First-principles data

* gersdorffite (NiAsS) [P213, cubic], neutral Ni antisite on the As site, 24-atom cell, from the pure elements: r²SCAN formation enthalpy 1.34 eV
* cubic molybdenum arsenide (Mo3As) [Pm-3n, cubic]: SevenNet-0 (machine-learned potential) VRH shear modulus G 56.81 GPa, modulus of elasticity (Hill average) 157.1 GPa, c11 357.0 GPa, c12 155.5 GPa, c44 37.94 GPa, Poisson's ratio (Voigt–Reuss–Hill average) 0.382
* tetragonal Sr2Cs2AsSb [P4mm, tetragonal], neutral Cs antisite on the Sr site, 24-atom cell: DFT-LDA (remark: doubtful) total magnetic moment per cell 0.218 μ_B, largest local spin magnetic moment μ_spin 0.075 μ_B
* diamond (C), (111) slab, 8.2 Å film, hydrogen-capped: HSE computed band gap E_g 3.57 eV; vs measured: bulk C (diamond, Fd-3m): band gap 5.48 eV (298 K)